First-principles data

Li2LuCl5 (I4/m) (at the lattice parameters of Li2BiCl5) was studied in HSE06@PBE, where its calculated minimum direct energy gap equals 6.544 eV. GeSi3O8 (C2) was studied in rSCAN, where its calculated minimum direct energy gap equals 5.330 eV. Sc2Ti2O7 (C2/m) (+1.5% isotropic strain within the (010) plane) was studied in PBE0, where its calculated minimum direct energy gap equals 6.254 eV. Within PBEsol+U, ScTiTaO6 (P4_2nm) is found to have a calculated minimum direct energy gap of 2.648 eV.